Mo<sub>2</sub>NbC<sub>2</sub> [No. 166] was studied in GGA-PBEsol, where its lowest optical phonon at the zone centre (negative if imaginary) equals 115.3 cm⁻¹.
Ga6As3P2Sb [Cm] was studied in DFT-LDA, where its onset of strong absorption (10 per μm) equals 1.356 eV, its reflectance at 589 nm equals 44.55 %, its refractive index at 589 nm equals 4.408, its extinction coefficient at 589 nm equals 1.598, its refractive index at 193 nm equals 1.010 and its extinction coefficient at 193 nm equals 2.452.
Within DFT-LDA, Ti<sub>5</sub>ZrC<sub>4</sub> [No. 156] is found to have a volume of 12.3 Å³ per atom.
Within MACE-MPA-0 (machine-learned potential), Ni<sub>4</sub>IrW [No. 216] is found to have a longitudinal speed of sound in a polycrystal of 6.027 km/s, a transverse speed of sound in a polycrystal of 3.183 km/s and an elastic Debye temperature of 462.5 K.
Rh<sub>4</sub>MnZr<sub>5</sub> [No. 123] was studied in GGA-PBEsol, where its lowest optical phonon at the zone centre (negative if imaginary) equals 39.56 cm⁻¹.
SnBa<sub>2</sub>SeS<sub>6</sub> [No. 31] was studied in r²SCAN, where its hole mass (harmonic mean over directions) equals 0.595 m_e.
Ta2PdNi3Al2 [P3m1] was studied in GGA-PBEsol, where its volume equals 13.9 Å³ per atom.
Within M05, Ga<sub>2</sub>In<sub>2</sub>BAs<sub>5</sub> [No. 8] (+2% uniaxial strain along [100]) is found to have a calculated band gap of 1.42 eV.
Within GGA-PBEsol, SnS [No. 11] (-1.5% biaxial strain in the (010) plane) is found to have a calculated smallest direct gap of 0.721 eV. As measured, unstrained SnS (orthorhombic, Pnma) has a smallest direct gap of 1.3 eV (bulk).
Within PET-OMat-S (machine-learned potential), Au<sub>4</sub>Ni<sub>3</sub> [No. 139] (+2.4% uniaxial strain along [100]) is found to have a volume of 14.9 Å³ per atom.
Within rVV10, C<sub>3</sub>ClBrTe<sub>3</sub> [No. 14] (at 4 GPa) is found to have a calculated smallest direct gap of 0.964 eV.
CI<sub>3</sub>F [No. 62] (at 3 GPa) was studied in HSE06+D3(BJ) (remark: doubtful), where its mean electron mass equals 1.39 electron masses.
Ta4RhAl [I422] was studied in MACE-MPA-0 (machine-learned potential) (remark: without LO-TO splitting), where its top optical phonon equals 359 cm⁻¹.
AlMn<sub>4</sub> [No. 87] was studied in r²SCAN, where its density of states within about 0.2 eV of the Fermi level equals 1.189 states/eV per atom.
Within HSE, Y3As2 [R-3m] is found to have a bulk modulus of 60 GPa.
Zn<sub>3</sub>CdSe<sub>3</sub>Te [No. 160] was studied in PBE0, where its calculated band gap equals 2.22 eV.